Computed values

Within r2SCAN+U+SOC, holes in the valence band of orthorhombic Na2NiO2 (space group Cmc21) is found to have a Seebeck coefficient at 900 K (doping 1e+18 per cm³) of 894 μV/K, a Seebeck coefficient at 900 K (doping 1e+19 per cm³) of 696 μV/K, a Seebeck coefficient at 900 K (doping 1e+20 per cm³) of 498 μV/K and a Seebeck coefficient at 900 K (doping 1e+21 per cm³) of 298 μV/K.
Holes in the valence band of trigonal Mg3Nb6O11 (space group P-3m1) was studied in r2SCAN+SOC (remark: The undoped crystal's own electrons and holes change the coefficient by 10 μV/K or more up to 10¹⁹ per cm³ at 600 K and up to 10²⁰ at 900 K, and the second set's often at heavier doping and lower temperature too. Those values, of which some even have their sign reversed, hang on the gap, and on giving electrons and holes the same relaxation time. r2SCAN usually makes a gap too narrow. HSE06 gives these bands a gap of 1.20 eV), where its Seebeck coefficient at 900 K (doping 1e+18 per cm³) equals -43 μV/K, its Seebeck coefficient at 900 K (doping 1e+19 per cm³) equals 6 μV/K, its Seebeck coefficient at 900 K (doping 1e+20 per cm³) equals 280 μV/K and its Seebeck coefficient at 900 K (doping 1e+21 per cm³) equals 204 μV/K.
Within HSE06+SOC, holes in the valence band of orthorhombic BaAu2P4 (space group Fddd) is found to have a Seebeck coefficient at 900 K (doping 1e+18 per cm³) of 299 μV/K, a Seebeck coefficient at 900 K (doping 1e+19 per cm³) of 412 μV/K, a Seebeck coefficient at 900 K (doping 1e+20 per cm³) of 231 μV/K and a Seebeck coefficient at 900 K (doping 1e+21 per cm³) of 62 μV/K.
Within HSE06, electrons as charge carriers in rhombohedral KErS2 (space group R-3m) is found to have a Seebeck coefficient at 900 K (doping 1e+18 per cm³) of -676 μV/K, a Seebeck coefficient at 900 K (doping 1e+19 per cm³) of -478 μV/K, a Seebeck coefficient at 900 K (doping 1e+20 per cm³) of -283 μV/K and a Seebeck coefficient at 900 K (doping 1e+21 per cm³) of -115 μV/K.
Holes in the valence band of monoclinic NaCuO2 (space group C2/m) was studied in r2SCAN+SOC (remark: The undoped crystal's own electrons and holes change the coefficient by 10 μV/K or more up to 10¹⁸ per cm³ at 600 K and up to 10¹⁹ at 900 K, and the second set's often at heavier doping and lower temperature too. Those values, of which some even have their sign reversed, hang on the gap, and on giving electrons and holes the same relaxation time. r2SCAN usually makes a gap too narrow. HSE06 gives these bands a gap of 2.52 eV), where its Seebeck coefficient at 900 K (doping 1e+18 per cm³) equals -236 μV/K, its Seebeck coefficient at 900 K (doping 1e+19 per cm³) equals 227 μV/K, its Seebeck coefficient at 900 K (doping 1e+20 per cm³) equals 485 μV/K and its Seebeck coefficient at 900 K (doping 1e+21 per cm³) equals 296 μV/K.
Within r2SCAN+SOC, electrons as charge carriers in monoclinic K2SiO2(NH2)2 (space group P21/c) is found to have a Seebeck coefficient at 900 K (doping 1e+18 per cm³) of -544 μV/K, a Seebeck coefficient at 900 K (doping 1e+19 per cm³) of -348 μV/K and a Seebeck coefficient at 900 K (doping 1e+20 per cm³) of -165 μV/K.
Within r2SCAN+SOC, holes in BaTeS3 (space group Pnma) is found to have a Seebeck coefficient at 900 K (doping 1e+18 per cm³) of 754 μV/K, a Seebeck coefficient at 900 K (doping 1e+19 per cm³) of 556 μV/K, a Seebeck coefficient at 900 K (doping 1e+20 per cm³) of 359 μV/K and a Seebeck coefficient at 900 K (doping 1e+21 per cm³) of 169 μV/K.
Within HSE06+SOC, electrons as charge carriers in trigonal Mg2Al2Te2Se3 (space group P-3m1) is found to have a Seebeck coefficient at 900 K (doping 1e+18 per cm³) of -654 μV/K, a Seebeck coefficient at 900 K (doping 1e+19 per cm³) of -456 μV/K, a Seebeck coefficient at 900 K (doping 1e+20 per cm³) of -262 μV/K and a Seebeck coefficient at 900 K (doping 1e+21 per cm³) of -98 μV/K.
Electrons as charge carriers in trigonal ScAlWO6 (space group P-31c) was studied in r2SCAN+SOC, where its Seebeck coefficient at 900 K (doping 1e+18 per cm³) equals -772 μV/K, its Seebeck coefficient at 900 K (doping 1e+19 per cm³) equals -574 μV/K, its Seebeck coefficient at 900 K (doping 1e+20 per cm³) equals -376 μV/K and its Seebeck coefficient at 900 K (doping 1e+21 per cm³) equals -182 μV/K.
Holes in the valence band of monoclinic Ag3SiF7 (space group Cm) was studied in HSE06+SOC (remark: The holes are so heavy that they may hop rather than move in bands, which the calculation assumes), where its Seebeck coefficient at 900 K (doping 1e+18 per cm³) equals 834 μV/K, its Seebeck coefficient at 900 K (doping 1e+19 per cm³) equals 636 μV/K, its Seebeck coefficient at 900 K (doping 1e+20 per cm³) equals 437 μV/K and its Seebeck coefficient at 900 K (doping 1e+21 per cm³) equals 239 μV/K.
Within HSE06+SOC, electrons as charge carriers in tetragonal CuZn2AlTe4 (space group I-42m) is found to have a Seebeck coefficient at 900 K (doping 1e+18 per cm³) of -573 μV/K, a Seebeck coefficient at 900 K (doping 1e+19 per cm³) of -387 μV/K, a Seebeck coefficient at 900 K (doping 1e+20 per cm³) of -243 μV/K and a Seebeck coefficient at 900 K (doping 1e+21 per cm³) of -131 μV/K.
Within HSE06+SOC, electrons in C5H12CuIN2S (space group P-1) is found to have a Seebeck coefficient at 900 K (doping 1e+18 per cm³) of -739 μV/K, a Seebeck coefficient at 900 K (doping 1e+19 per cm³) of -541 μV/K, a Seebeck coefficient at 900 K (doping 1e+20 per cm³) of -344 μV/K and a Seebeck coefficient at 900 K (doping 1e+21 per cm³) of -155 μV/K.
Within HSE06+SOC, electrons as charge carriers in tetragonal Cu2MgSnTe4 (space group I-4) is found to have a Seebeck coefficient at 900 K (doping 1e+18 per cm³) of -176 μV/K, a Seebeck coefficient at 900 K (doping 1e+19 per cm³) of -339 μV/K, a Seebeck coefficient at 900 K (doping 1e+20 per cm³) of -191 μV/K and a Seebeck coefficient at 900 K (doping 1e+21 per cm³) of -84 μV/K.
Within HSE06+SOC, electrons as charge carriers in rhombohedral Ba2Zr7O16 (space group R-3) is found to have a Seebeck coefficient at 900 K (doping 1e+18 per cm³) of -750 μV/K, a Seebeck coefficient at 900 K (doping 1e+19 per cm³) of -552 μV/K, a Seebeck coefficient at 900 K (doping 1e+20 per cm³) of -353 μV/K and a Seebeck coefficient at 900 K (doping 1e+21 per cm³) of -156 μV/K.
Holes in the valence band of β-SeO2 was studied in r2SCAN+SOC, where its Seebeck coefficient at 900 K (doping 1e+18 per cm³) equals 799 μV/K, its Seebeck coefficient at 900 K (doping 1e+19 per cm³) equals 601 μV/K, its Seebeck coefficient at 900 K (doping 1e+20 per cm³) equals 404 μV/K and its Seebeck coefficient at 900 K (doping 1e+21 per cm³) equals 217 μV/K.
Electrons as charge carriers in monoclinic Lu2ZnO4 (space group C2/m) was studied in HSE06+SOC, where its Seebeck coefficient at 900 K (doping 1e+18 per cm³) equals -546 μV/K, its Seebeck coefficient at 900 K (doping 1e+19 per cm³) equals -350 μV/K and its Seebeck coefficient at 900 K (doping 1e+20 per cm³) equals -166 μV/K.
Within HSE06+SOC, electrons in Cu4TiSe4 (space group I-42m) is found to have a Seebeck coefficient at 900 K (doping 1e+18 per cm³) of -763 μV/K, a Seebeck coefficient at 900 K (doping 1e+19 per cm³) of -565 μV/K, a Seebeck coefficient at 900 K (doping 1e+20 per cm³) of -368 μV/K and a Seebeck coefficient at 900 K (doping 1e+21 per cm³) of -187 μV/K.
Within r2SCAN+SOC, electrons as charge carriers in monoclinic Ag2HgSnTe3S (space group Cm) (remark: The undoped crystal's own electrons and holes change the coefficient by 10 μV/K or more up to 10¹⁸ per cm³ at 300 K, up to 10¹⁹ at 600 K and up to 10¹⁹ at 900 K, and the second set's often at heavier doping and lower temperature too. Those values hang on the gap, and on giving electrons and holes the same relaxation time. r2SCAN usually makes a gap too narrow. HSE06 gives these bands a gap of 0.43 eV) is found to have a Seebeck coefficient at 900 K (doping 1e+18 per cm³) of -108 μV/K, a Seebeck coefficient at 900 K (doping 1e+19 per cm³) of -150 μV/K and a Seebeck coefficient at 900 K (doping 1e+20 per cm³) of -151 μV/K.
Within HSE06+SOC, holes in the valence band of orthorhombic K2AgAs (space group Cmcm) is found to have a Seebeck coefficient at 900 K (doping 1e+18 per cm³) of 808 μV/K, a Seebeck coefficient at 900 K (doping 1e+19 per cm³) of 610 μV/K, a Seebeck coefficient at 900 K (doping 1e+20 per cm³) of 413 μV/K and a Seebeck coefficient at 900 K (doping 1e+21 per cm³) of 221 μV/K.
Electrons as charge carriers in rhombohedral ZnAlPS (space group R3m) was studied in HSE06+SOC, where its Seebeck coefficient at 900 K (doping 1e+18 per cm³) equals -626 μV/K, its Seebeck coefficient at 900 K (doping 1e+19 per cm³) equals -428 μV/K, its Seebeck coefficient at 900 K (doping 1e+20 per cm³) equals -238 μV/K and its Seebeck coefficient at 900 K (doping 1e+21 per cm³) equals -93 μV/K.
Holes in the valence band of tetragonal AgIn5Te8 (space group P-42m) was studied in HSE06+SOC, where its Seebeck coefficient at 900 K (doping 1e+18 per cm³) equals 590 μV/K, its Seebeck coefficient at 900 K (doping 1e+19 per cm³) equals 475 μV/K, its Seebeck coefficient at 900 K (doping 1e+20 per cm³) equals 291 μV/K and its Seebeck coefficient at 900 K (doping 1e+21 per cm³) equals 124 μV/K.
Electrons as charge carriers in orthorhombic YRh3Si2 (space group Imma) was studied in r2SCAN+SOC (remark: The undoped crystal's own electrons and holes change the coefficient by 10 μV/K or more up to 10²¹ per cm³ at 300 K, up to 10²¹ at 600 K and up to 10²¹ at 900 K, and the second set's often at heavier doping and lower temperature too. Those values, of which some even have their sign reversed, hang on the overlap, and on giving electrons and holes the same relaxation time), where its Seebeck coefficient at 900 K (doping 1e+18 per cm³) equals 15 μV/K, its Seebeck coefficient at 900 K (doping 1e+19 per cm³) equals 14 μV/K, its Seebeck coefficient at 900 K (doping 1e+20 per cm³) equals 14 μV/K and its Seebeck coefficient at 900 K (doping 1e+21 per cm³) equals 2 μV/K.
Electrons as charge carriers in orthorhombic KY(BH4)4 (space group Cmcm) was studied in HSE06+SOC, where its Seebeck coefficient at 900 K (doping 1e+18 per cm³) equals -715 μV/K, its Seebeck coefficient at 900 K (doping 1e+19 per cm³) equals -517 μV/K, its Seebeck coefficient at 900 K (doping 1e+20 per cm³) equals -320 μV/K and its Seebeck coefficient at 900 K (doping 1e+21 per cm³) equals -131 μV/K.
Within r2SCAN+SOC, holes in the valence band of triclinic InPSe3S (space group P1) is found to have a Seebeck coefficient at 900 K (doping 1e+18 per cm³) of 728 μV/K, a Seebeck coefficient at 900 K (doping 1e+19 per cm³) of 531 μV/K, a Seebeck coefficient at 900 K (doping 1e+20 per cm³) of 339 μV/K and a Seebeck coefficient at 900 K (doping 1e+21 per cm³) of 174 μV/K.